Computed values

PBEsol predicts that the (101) surface of CaSc4Ga5 in P4/mmm (9.9 Å film) has a density of states N(E) averaged over approximately E_F ± 0.2 eV of 0.686 states/eV per atom.
HSE06 gives the (11-20) surface of CrTiHfN3 in P3m1, trigonal (6.1-Å-thick slab) (remark: not the ground state) a largest atomic spin magnetic moment of 2.636 Bohr magnetons.
PBEsol predicts that the (010) surface of ordered InP0.5As0.5 in Pmc21, orthorhombic (21.9-Å-thick slab) has an E_vac − E_CBM of 4.44 eV.
PET-MAD-S 1.6 (machine-learned potential) gives the (110) surface of Ti2Te in I4/mmm (12.3 Å film) a surface formation energy of 1.14 J m⁻².
r2SCAN gives the (11-20) surface of Ba2AuO2Br in R-3m (4.3 Å film) a surface formation energy of 0.47 J m⁻².
PBEsol gives the (110) surface of wolframite-type FeMoO4 in P2/c (7.1 Å film) a magnetic moment of 0.50 μB per atom.
rev-vdW-DF2 predicts that ordered Al0.5In0.5B4P3Sb2 in Pm, monoclinic has a mean atomic volume of 16.5 Å^3/atom.
HSE06 gives V3Ru4Ni in I4/mmm, tetragonal (remark: doubtful: it includes the strain energy of another functional's geometry) a formation energy from the elements of -0.34 eV atom⁻¹.
r2SCAN predicts that Sc6Sn2S in P-3m1 has a density of states N(E) averaged over approximately E_F ± 0.4 eV of 1.001 states/eV per atom.
r2SCAN predicts that HgZn2SSe2 in Pm, monoclinic has a computed width of the largest electronic gap close to E_F of 0.728 eV and a computed E_LUMO − E_HOMO of 0.728 eV.
r2SCAN gives the (001) surface of TiSnS4 in P21/c, monoclinic (9.1-Å-thick slab) a surface formation energy of -0.14 J m⁻².
r2SCAN predicts that a neutral C vacancy (V(C)) (site 1 of 4) in Hf6TiC7 in R-3m, rhombohedral (42-atom cell, μ_i = μ_i(pure element)) has a formation energy of 0.96 eV.